Computed values

* InAsO<sub>3</sub> (Pnma, #62): r²SCAN+rVV10 E<sub>form</sub> -1.58 eV/atom
* double perovskite Cs2NaScCl6 (Fm-3m): r²SCAN+rVV10 net magnetic moment μ 0.00 μB per atom
* Er<sub>2</sub>Sr<sub>3</sub>O<sub>5</sub>Cl<sub>2</sub>(001) surface (I4/mmm, #139): DFT-r2SCAN (remark: 4f levels left out) semilocal electron affinity χ = E<sub>vac</sub> − E<sub>C</sub> 2.08 eV, E<sub>vac</sub> − E<sub>VBM</sub> (semilocal DFT) 6.14 eV
* Rb<sub>6</sub>AlSb<sub>3</sub> (rubidium aluminum antimonide) (P2<sub>1</sub>/m, #11), (10-1) facet: r²SCAN+rVV10 surface energy per unit area 0.26 J m-2
* Ca<sub>5</sub>Ge<sub>2</sub>N<sub>6</sub> (C2/c, #15): the study of doping limits (r²SCAN, against HSE06's band edges) n-type doping limit below the conduction band minimum 0.49 eV
* YSb<sub>15</sub>Br<sub>48</sub>(111) surface (Cm, #8): r²SCAN+rVV10 surface energy per unit area 0.17 J m-2
* Ti<sub>2</sub>Y<sub>2</sub>O<sub>5</sub>S<sub>2</sub> (I4/mmm, #139): DFT-r2SCAN compression modulus 142 GPa
* CN (R-3m, #166): r²SCAN+rVV10 E<sub>form</sub> 0.28 eV/atom
* AlSb (aluminum antimonide), (110) facet, against: ZnTe: HSE06, as a correction to r²SCAN+rVV10 ionisation energy calculated with HSE06 5.16 eV, HSE06 electron affinity 3.46 eV; vs expt.: ionisation energy 5.15 eV (single crystal, (110) face, photoelectric threshold), electron affinity 3.6 eV (single crystal, (110) face, 300 K)
* BaLaCuTe<sub>3</sub> (barium lanthanum copper telluride) (Pnma, #62), (101) facet: the study of adsorption in HSE06 (starting from r²SCAN+rVV10's structures) ΔE_O* (HSE06) 0.89 eV, ΔE_S* (HSE06) -0.34 eV, HSE06 adsorption energy difference ΔE_O* − ΔE_S* 1.228 eV
* Nb48Si15As (P1): DFT-r2SCAN shear modulus μ 76 GPa, E 202 GPa
* YAgSe2 (P212121): r²SCAN+rVV10 mass density 6.02 g/cm^3, energy relative to competing phases 13 meV per atom, cohesive energy 4.65 eV/atom; vs expt.: density 5.79 g/cm³ (orthorhombic, AgErSe2 type, X-ray density)